| compound | symmetry | theory | polycrystalline shear modulus in the Voigt-Reuss-Hill approximation [GPa] | aggregate Young's modulus Y (VRH) [GPa] | energy relative to the I41/a phase [meV/atom] | ν_VRH | polycrystalline longitudinal elastic wave velocity vl [km s⁻¹] |
|---|---|---|---|---|---|---|---|
| SrWO4 | P2/c | PBEsol | 39.26 | 102.3 | 35.57 | 0.302 | 4.547 |